Calculations on lead sesquioxide (P2₁/c) with r2SCAN yield a D_calc of 9.80 g/cc, an E_hull (compound itself excluded from the hull) of 6 meV/atom and a cohesive energy of 3.90 eV per atom. Measurements on Pb2O3 (P21/c) find a density of 10.05 g/cm³ (monoclinic). With r2SCAN, we obtain for quadruple perovskite CaCu₃V₄O₁₂ a D_calc of 5.43 g/cc, an E_hull (compound itself excluded from the hull) of 28 meV/atom, a cohesive energy of 5.53 eV per atom and an electronic density of states at the Fermi level N(EF) of 0.30 per eV per atom. Calculations on Ni₅GaAs₂ (Immm) with r2SCAN yield a D_calc of 8.45 g/cc, an E_hull (compound itself excluded from the hull) of 42 meV/atom, a cohesive energy of 4.25 eV per atom and an electronic density of states at the Fermi level N(EF) of 0.68 per eV per atom. Calculations on Ti₃GeO₈ (P2/m) with r2SCAN yield a D_calc of 4.69 g/cc, an E_hull (compound itself excluded from the hull) of 14 meV/atom and a cohesive energy of 6.30 eV per atom. Calculations on Sc₁₇CrIr₆O₃₆ (P1) with r2SCAN yield a D_calc of 6.05 g/cc, an E_hull (compound itself excluded from the hull) of 85 meV/atom and a cohesive energy of 6.58 eV per atom. Calculations on La₃N₂Cl₃ (Cmcm) with r²SCAN+rVV10 yield a D_calc of 4.89 g/cc, an E_hull (compound itself excluded from the hull) of -23 meV/atom and a cohesive energy of 5.65 eV per atom. With r2SCAN, we obtain for Nb₅Co (Cmmm) a D_calc of 8.70 g/cc, an E_hull (compound itself excluded from the hull) of 91 meV/atom, a cohesive energy of 6.08 eV per atom and an electronic density of states at the Fermi level N(EF) of 0.89 per eV per atom. With r2SCAN, we obtain for LiBaAs (P6̄m2) a D_calc of 4.46 g/cc, an E_hull (compound itself excluded from the hull) of 44 meV/atom and a cohesive energy of 3.30 eV per atom. Calculations on Nd₄Cu₂O₇ (C2/m) with r2SCAN yield a D_calc of 7.04 g/cc and an E_hull (compound itself excluded from the hull) of 38 meV/atom. With r2SCAN, we obtain for La₂PdGa₃ (Cm) a D_calc of 7.30 g/cc, an E_hull (compound itself excluded from the hull) of 51 meV/atom, a cohesive energy of 4.22 eV per atom and an electronic density of states at the Fermi level N(EF) of 0.75 per eV per atom. Calculations on indium monosulfide (Pnnm) with r2SCAN yield a D_calc of 4.88 g/cc and an E_hull (compound itself excluded from the hull) of -38 meV/atom. In experiments on InS (Pnnm), the density is 5.2 g/cm³ (orthorhombic, 298 K). With r2SCAN, we obtain for ThIrP (I41md) a D_calc of 12.57 g/cc, an E_hull (compound itself excluded from the hull) of -78 meV/atom, a cohesive energy of 6.89 eV per atom and an electronic density of states at the Fermi level N(EF) of 0.53 per eV per atom.